DFT results

Within the bands' velocities (r2SCAN, with PBEsol's spin-orbit correction), Pt6ZrY in P4/mmm, no. 123 is found to have an unscreened free-carrier plasma energy (r2SCAN meta-GGA, any SOC correction included) of 3.51 eV.
ReWTi(021) in Cmcm, no. 63 was studied in r2SCAN, where its workfunction equals 3.59 eV.
Within linear response in r2SCAN, PdCaSi in P21/c, no. 14 is found to have a λ of 0.53.
NbSr2O4 in I4/mmm, no. 139 was studied in r2SCAN, where its mass density equals 5.40 g/cc, its E_hull (compound itself excluded from the hull) equals 28 meV/atom, its cohesive energy E_c equals 6.10 eV/atom and its density of states at the Fermi level equals 0.24 per eV per atom.
Within r2SCAN, the (11-1) surface of Sc5Ge2 in C2/c is found to have a workfunction of 3.35 eV.
Within r2SCAN+rVV10, Hg5Tl2Te8 in I-4m2, no. 119 is found to have a formation energy per atom of -0.15 eV/atom.
Within at 0 K, r2SCAN, MgCu2SiTe4 in I-42m, no. 121 is found to have a largest linear electro-optic coefficient at constant strain of 6.08 pm/V, a clamped n³r/ε in the optimal direction (ε parallel to the applied field) of 15.92 pm/V and a max. n³r^S of 170.9 pm/V.
Within AMSET without the carriers' screening of phonons (r2SCAN's bands fitted to HSE06's, with spin-orbit coupling), ZnCu2SiTeS3 in Cm, no. 8 is found to have a ratio of POP to total scattering rate for holes in the pristine crystal at T = 600 K of 93 %, a thermoelectric power factor (PF) anisotropy ratio, best/worst axis, with hole doping optimized for the best axis (AMSET, T = 600 K) of 20.2, a maximum p-type power factor along the best axis at 600 K from AMSET of 49.6 μW/(cm K²), a σ (p = 10¹⁹ cm⁻³, 600 K, AMSET) of 19 S/cm and an AMSET-calculated mobility at 600 K for a hole concentration of 10¹⁹ cm⁻³ of 12 cm2/V·s.
Within r2SCAN, VTa5(151) in Cmmm, no. 65 is found to have a workfunction of 4.27 eV.
Within r2SCAN+rVV10, ScInS3 in Cmc21 is found to have a mass density of 3.65 g/cc, an E_hull (compound itself excluded from the hull) of 52 meV/atom and a cohesive energy E_c of 4.66 eV/atom.
Within HSE06, Sc2OSe2 in C2/m, no. 12 is found to have a calculated direct band gap of 2.48 eV, a mass density of 4.32 g/cc and an E_hull (compound itself excluded from the hull) of 43 meV/atom.
Within r2SCANh, MoMg3N4 in Pmn21, no. 31 is found to have a net magnetization of 0.00 μ_B/atom.
monazite-type calcium sulphate was studied in AMSET (on r2SCAN's bands), where its electron mobility in the photodiode equals 22.4 cm2/V·s and its mobility μ_p of holes in the photodiode material equals 0.7 cm2/V·s.
natisite-type lithium titanosilicate was studied in perturbation theory (r2SCAN+U), where its clamped-ion permittivity ε_∞ used for AMSET transport calculations equals 3.3.
CdCu2GeTe2S2 in C2, no. 5 was studied in HSEsol, where its net magnetization equals 0.00 μ_B/atom.
Within r2SCAN+rVV10, olivine-type SnMg2S4 is found to have a K_0 of 57 GPa.